Simulation summary

r2SCAN with HSE06 band edges predicts that a calcium vacancy in niocalite (NbCa7Si4O17F) (Wyckoff site 2a, x = 0, y = 0.12, z = 0) has an unpaired-electron count n_unp at a net charge of +1 of 1, an unpaired-electron count n_unp at a net charge of 0 of 0.00, an unpaired-electron count n_unp at a net charge of -1 of 1 and an unpaired-electron count n_unp at a net charge of -2 of 0.00. r2SCAN with HSE06 band edges predicts that a selenium self-interstitial in tetragonal BeMgSe2 in I-42d (remark: further charges may be stable) has an unpaired-electron count n_unp at a net charge of +2 of 0.00, an unpaired-electron count n_unp at a net charge of 0 of 0.00, an unpaired-electron count n_unp at a net charge of -1 of 1 and an unpaired-electron count n_unp at a net charge of -2 of 0.00.